DFT results

Task: estimate the r2SCAN+D3(BJ) result for SiP (C2/m, #12).
Answer: minimum distance from Si to any other atom 2.251 Å